First-principles data

| Compound | System | Theory | Remark | Result |
|---|---|---|---|---|
| the aqueous cleavage of the Si-H bond of Si(OH)3-H by HF2⁻ | 3 further explicit waters, etchant at 1 mol/L, associative path | ωB97M-V/SMD//B3LYP-D4 | this method missed its lab check | Gibbs free energy of the reactant complex relative to the separated reactants at 25 °C 5.0 kJ/mol; activation free energy ΔG‡ from the isolated reactants to TS1 at 25 °C (H transfer with formation of the Si-F bond) 41.9 kJ/mol; G_rel of the intermediate (adduct, 25 °C, separated reactants as reference) 24.0 kJ/mol; ΔG(separated reactants → TS2) for Si–H bond cleavage with transfer of H at 25 °C 56.1 kJ/mol; G(product complex) − G(separated reactants) at 25 °C -88.8 kJ/mol |
| aqueous Si(OH)2F-H + HF2⁻ reaction (Si-H bond broken) | associative pathway, 3 additional explicit waters, etchant concentration 1 mol/L | ωB97M-V/SMD//B3LYP-D4 | this method missed its lab check | Gibbs free energy of the reactant complex relative to the separated reactants at 25 °C 6.4 kJ/mol; Gibbs free energy change at 25 °C from the separated reactants to transition state 1 (Si-F bond-forming step) 19.4 kJ/mol; G_rel of the intermediate (adduct, 25 °C, separated reactants as reference) 3.3 kJ/mol; ΔG(separated reactants → TS2) for Si–H bond cleavage with transfer of H at 25 °C 54.2 kJ/mol; G(product complex) − G(separated reactants) at 25 °C -100.7 kJ/mol |
| the aqueous oxidation of the Ge-Si bond of GeH-Si at a corner of a ten-atom cage cut from silicon and capped with H, as on a (111) face, with Si elsewhere (a cluster model of SiGe) by H2O2 | 3 further explicit waters, etchant at 1 mol/L, multistep oxidation | PBE0-D3(BJ)/SMD//B3LYP-D4 | this method missed its lab check | Gibbs free energy of the reactant complex relative to the separated reactants at 25 °C 24.7 kJ/mol; intermediate Gibbs free energy w.r.t. reactants at infinite separation (unbroken bond, 25 °C) 91.8 kJ/mol; Gibbs energy of the second transition state relative to the separated reactants (Ge-O forms, Ge-Si breaks, O-O breaks and 2 H transfers, 25 °C) 108.7 kJ/mol; G(product complex) − G(separated reactants) at 25 °C -358.3 kJ/mol |
| the aqueous cleavage of the In-P bond of InCl2(H2O)-PH2 (a cluster model of InP) by acid hydrolysis with H3O⁺ | 3 further explicit waters, etchant at 1 mol/L, hydrolysis | ωB97M-V/C-PCM//B3LYP-D4 | this method missed its lab check; includes the metal's uptake of water; the metal may hold too few waters | Gibbs free energy of the reactant complex relative to the separated reactants at 25 °C 30.6 kJ/mol; Gibbs energy at 25 °C of the hydrogen-transfer transition state TS1 with respect to the infinitely separated reactants 77.9 kJ/mol; G(intermediate) − G(separated reactants) at 25 °C (bond intact, no new metal-bound group other than water) -9.4 kJ/mol; relative free energy of TS2 at 25 °C (In-P cleavage, separated reactants taken as zero) 15.3 kJ/mol; G(product complex) − G(separated reactants) at 25 °C -1.4 kJ/mol |
| Si–N bond cleavage in Si(NH2)3-N(CH3)SiH3 (a cluster model of SiCN) by HF2⁻ in aqueous solution | associative pathway, 3 additional explicit waters, etchant concentration 1 mol/L | LC-ωPBE-D3(BJ)/SMD//B3LYP-D4 | this method missed its lab check | Gibbs free energy of the reactant complex relative to the separated reactants at 25 °C 16.7 kJ/mol; Gibbs free energy change at 25 °C from the separated reactants to transition state 1 (Si-F bond-forming step) 40.4 kJ/mol; G_rel of the 1st intermediate (adduct, T = 25 °C, referenced to separated reactants) -16.8 kJ/mol; free energy of intermediate 2 (an adduct) with respect to the isolated reactants at 25 °C 42.9 kJ/mol; free energy of adduct intermediate IM3 with respect to the isolated reactants at 25 °C 0.8 kJ/mol; TS4 Gibbs energy ΔG referenced to the separate reactants at 25 °C (Si–N bond rupture) 23.1 kJ/mol |
| Sn-O bond-breaking step in wet etching of a tin-oxo resist by aqueous HF (cluster model Sn(OH)3-OSn(OH)2CH3) | pathway with the entering group first bound to the metal, at 1 M etchant with 3 more explicit waters | ωB97M-V/SMD//B3LYP-D4 | this method missed its lab check; includes the metal's uptake of water; the metal may hold too few waters; forms with a further bridge, which can be much lower, were left out | Gibbs free energy of the reactant complex relative to the separated reactants at 25 °C -18.0 kJ/mol; Gibbs free energy change at 25 °C from the separated reactants to transition state 1 (Sn-F bond-forming step) -4.4 kJ/mol; Gibbs free energy of the first intermediate (bond intact, new non-water ligand on the metal) relative to the separated reactants at 25 °C -66.6 kJ/mol; free energy of the hydrogen-transfer transition state TS2 with respect to the isolated reactants at 25 °C -35.1 kJ/mol; G_rel of intermediate 2 after coordination of a new non-water ligand to the metal and before bond cleavage (25 °C, reference: separated reactants) -76.4 kJ/mol; G(product complex) − G(separated reactants) at 25 °C -38.3 kJ/mol |
| the aqueous oxidation of the Si-H bond of SiH2F-H by H2O2 | 3 further explicit waters, etchant at 1 mol/L, multistep oxidation | LC-ωPBE-D3(BJ)/SMD//B3LYP-D4 | this method missed its lab check | Gibbs free energy of the reactant complex relative to the separated reactants at 25 °C 24.1 kJ/mol; G_rel of the 1st intermediate (adduct, T = 25 °C, referenced to separated reactants) 17.5 kJ/mol; Gibbs free energy of TS2 (2 H transfers) relative to the separated reactants at 25 °C 44.5 kJ/mol; free energy of intermediate 2 (an adduct) with respect to the isolated reactants at 25 °C 37.6 kJ/mol; Gibbs energy of the third transition state relative to the separated reactants (Si-O forms, H-O forms, Si-H breaks and O-O breaks, 25 °C) 119.6 kJ/mol; G(product complex) − G(separated reactants) at 25 °C -430.6 kJ/mol |
| the aqueous oxidation of the Ge-Si bond of GeH2(SiH3)-SiH3 (a cluster model of SiGe) by HO2⁻ | no further explicit waters, etchant at 1 mol/L, multistep oxidation | ωB97M-V/SMD//B3LYP-D4 | this method missed its lab check; with so few waters the separated reactants lie too high, so the etchant seems too reactive | Gibbs free energy of the reactant complex relative to the separated reactants at 25 °C 24.4 kJ/mol; Gibbs free energy change at 25 °C from the separated reactants to transition state 1 (Si-O bond-forming step) 27.0 kJ/mol; intermediate Gibbs free energy w.r.t. reactants at infinite separation (unbroken bond, 25 °C) -19.8 kJ/mol; Gibbs energy of the second transition state relative to the separated reactants (Ge-O forms, Ge-Si breaks and O-O breaks, 25 °C) 13.2 kJ/mol; G(product complex) − G(separated reactants) at 25 °C -427.1 kJ/mol |